Computed values

crystal	symmetry	system	functional	remark	result
InGaZnO₄ in the amorphous state	-	O atom (neighbours Ga at 1.82 Å (which has 4 O), Zn at 1.91 Å (4 O), Zn at 2.01 Å (4 O); 3.04 Å from the defect) at an O vacancy holding one H (charge +1; as H on metal; the missing O was bonded to 1 Ga and 3 Zn; nearest metals Zn at 1.8 Å, Zn at 1.9 Å, Zn at 2.6 Å, Ga at 3.0 Å and In at 3.4 Å)	LAK ΔSCF on r2SCAN geometries	not checked against measurements; a learned potential made the glass; without the cell's charged background, about 0.2 eV higher per unit of positive charge	O 1s binding energy relative to the average for oxygen in the defect-free film -0.40 eV
alpha-quartz silica	P3₂21, trigonal	carbon interstitial, charge -2, atom: O with 1 C at 1.45 Å and 1 Si at 1.72 Å, part of the defect	r2SCAN ΔSCF	such values missed their lab check	O 1s core-level shift relative to the perfect crystal -4.20 eV; initial-state contribution to the O 1s core-level shift relative to the perfect crystal -3.56 eV; final-state term of the O 1s CLS (referenced to the defect-free bulk) -0.64 eV